First-principles data

* Na2Ru(NO)(NO2)4(OH)·2H2O in C2/m, no. 12: DFT (r2SCAN) energy above the ground-state hull 85 meV atom⁻¹, cohesion energy 3.92 eV per atom, ρ 2.37 g/cm^3
* BaLaCl5 in C2/c, no. 15: r²SCAN+rVV10 stiffness coefficient c46 4.9 GPa
* Y3VO5(OH)3 in P21/m, no. 11: r²SCAN+U stiffness coefficient c11 240 GPa, stiffness coefficient c12 38.6 GPa, stiffness coefficient c13 95.8 GPa, stiffness coefficient c22 204 GPa, stiffness coefficient c23 99.7 GPa, stiffness coefficient c33 211 GPa
* Ca8Si11 in Imm2, no. 44: DFT (r2SCAN) d_NN(Si–Si) 2.35 angstrom, NN Ca–Si separation 3.03 angstrom
* KNaF2 in R-3m, no. 166: DFT (r2SCAN) NN Na–F separation 2.37 angstrom, NN K–F separation 2.60 angstrom
* Fe3Cr2Sb(PO4)6 in P1, no. 1: r²SCAN+U pressure coefficient of the band gap dE_g/dP -43.1 meV/GPa, calculated band gap volume deformation potential 5.70 eV, calculated derivative of the smallest direct gap with respect to ln V 5.82 eV, volume scaling exponent of the magnetic moment 0.17, bulk modulus (K) 132 GPa
* Li2TaO3 in Fddd, no. 70: hybrid DFT (HSE06) calculated direct band gap 1.82 eV, calculated E_gap with SO coupling 1.52 eV, calculated SOC-corrected minimum direct gap 1.82 eV
* Pd9ZnAl2 in P4/mmm, no. 123: DFT (r2SCAN) absolute value of eQV_zz/h at the aluminum nucleus 0.424 MHz, highest nuclear quadrupole resonance frequency of aluminum 0.127 MHz